Computed values

bismuth aluminum selenide (BiAlSe2) (space group C2/c) | r2SCAN+rVV10 (remark: metallic, and in good metals electrons carry most of the heat) | ratio of bulk modulus to shear modulus 3.01 | longitudinal speed of sound 3.80 km s⁻¹ | vt 1.82 km s⁻¹ | Debye velocity 2.05 km s⁻¹ | Debye temperature 209 K | amorphous limit of the lattice thermal conductivity 0.49 W/mK
Mg-Au-In compound Mg3Au4In (space group P4/mmm) | DFT (r2SCAN) (remark: metallic, and in good metals electrons carry most of the heat) | ratio of bulk modulus to shear modulus 3.51 | longitudinal speed of sound 3.43 km s⁻¹ | vt 1.56 km s⁻¹ | Debye velocity 1.75 km s⁻¹ | Debye temperature 199 K | amorphous limit of the lattice thermal conductivity 0.53 W/mK
K3Cr(OH)6 (space group R-3c) | r2SCAN+U | ratio of bulk modulus to shear modulus 1.98 | longitudinal speed of sound 4.65 km s⁻¹ | vt 2.55 km s⁻¹ | Debye velocity 2.85 km s⁻¹ | Debye temperature 377 K | amorphous limit of the lattice thermal conductivity 1.1 W/mK
SrSnSe2 (space group P4/mmm) | r2SCAN+rVV10 | ratio of bulk modulus to shear modulus 1.84 | longitudinal speed of sound 4.08 km s⁻¹ | vt 2.29 km s⁻¹ | Debye velocity 2.55 km s⁻¹ | Debye temperature 248 K | amorphous limit of the lattice thermal conductivity 0.51 W/mK
Hf3SnO8 (space group P2) | DFT (r2SCAN) | ratio of bulk modulus to shear modulus 2.32 | longitudinal speed of sound 5.81 km s⁻¹ | vt 3.04 km s⁻¹ | Debye velocity 3.40 km s⁻¹ | Debye temperature 440 K | amorphous limit of the lattice thermal conductivity 1.3 W/mK
calcium palladium antimonide (CaPd2Sb2) (space group P4/nmm) | DFT (r2SCAN) (remark: metallic, and in good metals electrons carry most of the heat) | ratio of bulk modulus to shear modulus 6.89 | longitudinal speed of sound 3.76 km s⁻¹ | vt 1.31 km s⁻¹ | Debye velocity 1.49 km s⁻¹ | Debye temperature 157 K | amorphous limit of the lattice thermal conductivity 0.44 W/mK
SrSc2Si3O10 (space group P21/m) | DFT (r2SCAN) | ratio of bulk modulus to shear modulus 2.01 | longitudinal speed of sound 7.32 km s⁻¹ | vt 4.00 km s⁻¹ | Debye velocity 4.46 km s⁻¹ | Debye temperature 579 K | amorphous limit of the lattice thermal conductivity 1.6 W/mK
La3ScIn12 (space group P4/mmm) | DFT (r2SCAN) (remark: metallic, and in good metals electrons carry most of the heat) | ratio of bulk modulus to shear modulus 1.95 | longitudinal speed of sound 3.59 km s⁻¹ | vt 1.98 km s⁻¹ | Debye velocity 2.20 km s⁻¹ | Debye temperature 221 K | amorphous limit of the lattice thermal conductivity 0.48 W/mK
YSc(BO3)2 (space group R-3) | DFT (r2SCAN) | ratio of bulk modulus to shear modulus 2.29 | longitudinal speed of sound 8.16 km s⁻¹ | vt 4.28 km s⁻¹ | Debye velocity 4.79 km s⁻¹ | Debye temperature 643 K | amorphous limit of the lattice thermal conductivity 1.9 W/mK
Sr3ZnPdO6 (space group R-3c) | DFT (r2SCAN) | ratio of bulk modulus to shear modulus 2.00 | longitudinal speed of sound 5.81 km s⁻¹ | vt 3.19 km s⁻¹ | Debye velocity 3.55 km s⁻¹ | Debye temperature 445 K | amorphous limit of the lattice thermal conductivity 1.2 W/mK
BiIn2SbO8 (space group Cmmm) | DFT (r2SCAN) | ratio of bulk modulus to shear modulus 2.30 | longitudinal speed of sound 6.05 km s⁻¹ | vt 3.17 km s⁻¹ | Debye velocity 3.55 km s⁻¹ | Debye temperature 451 K | amorphous limit of the lattice thermal conductivity 1.3 W/mK
Mg-Ir-Pt-Sn compound Mg2Ir3PtSn4 (space group P-4m2) | DFT (r2SCAN) (remark: metallic, and in good metals electrons carry most of the heat) | ratio of bulk modulus to shear modulus 4.81 | longitudinal speed of sound 3.83 km s⁻¹ | vt 1.54 km s⁻¹ | Debye velocity 1.75 km s⁻¹ | Debye temperature 190 K | amorphous limit of the lattice thermal conductivity 0.52 W/mK
strontium titanium ruthenium oxide (Sr2TiRuO6) (space group P4/mmm) | DFT (r2SCAN) (remark: metallic, and in good metals electrons carry most of the heat) | ratio of bulk modulus to shear modulus 1.74 | longitudinal speed of sound 7.65 km s⁻¹ | vt 4.36 km s⁻¹ | Debye velocity 4.85 km s⁻¹ | Debye temperature 630 K | amorphous limit of the lattice thermal conductivity 1.7 W/mK
Ti-Ta-Nb-W compound Ti4Ta2Nb2W (space group P-1) | DFT (r2SCAN) (remark: metallic, and in good metals electrons carry most of the heat) | ratio of bulk modulus to shear modulus 3.30 | longitudinal speed of sound 4.73 km s⁻¹ | vt 2.20 km s⁻¹ | Debye velocity 2.48 km s⁻¹ | Debye temperature 285 K | amorphous limit of the lattice thermal conductivity 0.76 W/mK
Ba3CrTi2O9 (space group C2/m) | r2SCAN+U | ratio of bulk modulus to shear modulus 1.50 | longitudinal speed of sound 7.29 km s⁻¹ | vt 4.33 km s⁻¹ | Debye velocity 4.80 km s⁻¹ | Debye temperature 614 K | amorphous limit of the lattice thermal conductivity 1.6 W/mK
Zr-Ti-Co compound ZrTi2Co (space group Cmcm) | DFT (r2SCAN) (remark: metallic, and in good metals electrons carry most of the heat) | ratio of bulk modulus to shear modulus 3.08 | longitudinal speed of sound 5.44 km s⁻¹ | vt 2.59 km s⁻¹ | Debye velocity 2.92 km s⁻¹ | Debye temperature 339 K | amorphous limit of the lattice thermal conductivity 0.90 W/mK
Zn4(C2O4)(PO4)2·2H2O (space group P21/c) | r2SCAN+rVV10 | ratio of bulk modulus to shear modulus 2.19 | longitudinal speed of sound 5.27 km s⁻¹ | vt 2.81 km s⁻¹ | Debye velocity 3.14 km s⁻¹ | Debye temperature 435 K | amorphous limit of the lattice thermal conductivity 1.3 W/mK
Sr-Pd-Bi compound SrPdBi3 (space group Pmn21) | r2SCAN+rVV10 (remark: metallic, and in good metals electrons carry most of the heat) | ratio of bulk modulus to shear modulus 5.30 | longitudinal speed of sound 2.77 km s⁻¹ | vt 1.08 km s⁻¹ | Debye velocity 1.22 km s⁻¹ | Debye temperature 118 K | amorphous limit of the lattice thermal conductivity 0.29 W/mK
L21 Au2CuAl | DFT (r2SCAN) (remark: metallic, and in good metals electrons carry most of the heat) | ratio of bulk modulus to shear modulus 5.28 | longitudinal speed of sound 3.81 km s⁻¹ | vt 1.48 km s⁻¹ | Debye velocity 1.68 km s⁻¹ | Debye temperature 202 K | amorphous limit of the lattice thermal conductivity 0.62 W/mK
Sr3Ca3As4P2 (space group P-62m) | r2SCAN+rVV10 | ratio of bulk modulus to shear modulus 1.66 | longitudinal speed of sound 4.90 km s⁻¹ | vt 2.84 km s⁻¹ | Debye velocity 3.15 km s⁻¹ | Debye temperature 310 K | amorphous limit of the lattice thermal conductivity 0.65 W/mK
CaYAgTe3 (space group Pnma) | r2SCAN+rVV10 | ratio of bulk modulus to shear modulus 2.09 | longitudinal speed of sound 3.40 km s⁻¹ | vt 1.84 km s⁻¹ | Debye velocity 2.05 km s⁻¹ | Debye temperature 197 K | amorphous limit of the lattice thermal conductivity 0.41 W/mK
barium manganese cobalt phosphide (BaMnCoP2) (space group I-4m2) | DFT (r2SCAN) (remark: metallic, and in good metals electrons carry most of the heat) | ratio of bulk modulus to shear modulus 1.32 | longitudinal speed of sound 4.83 km s⁻¹ | vt 2.97 km s⁻¹ | Debye velocity 3.28 km s⁻¹ | Debye temperature 364 K | amorphous limit of the lattice thermal conductivity 0.83 W/mK
Ba-Mg-Sn compound Ba3MgSn3 (space group C2/m) | DFT (r2SCAN) (remark: metallic, and in good metals electrons carry most of the heat) | ratio of bulk modulus to shear modulus 1.52 | longitudinal speed of sound 3.41 km s⁻¹ | vt 2.02 km s⁻¹ | Debye velocity 2.23 km s⁻¹ | Debye temperature 200 K | amorphous limit of the lattice thermal conductivity 0.37 W/mK
Y-Mg-Pd compound Y3Mg2Pd2 (space group Cmmm) | DFT (r2SCAN) (remark: metallic, and in good metals electrons carry most of the heat) | ratio of bulk modulus to shear modulus 2.24 | longitudinal speed of sound 4.25 km s⁻¹ | vt 2.25 km s⁻¹ | Debye velocity 2.51 km s⁻¹ | Debye temperature 258 K | amorphous limit of the lattice thermal conductivity 0.58 W/mK